Computed values

formula	symmetry	case	theory	lowest q = 0 optical phonon frequency ν_opt (minus sign if imaginary) [1/cm]
ordered Ba0.25Ca0.75Ge2	R32, #155	uniaxial strain ∥ [0001]: -4.5%	N12	-47.09
B2CaTe4	Cccm, #66	-	PBEsol	41.97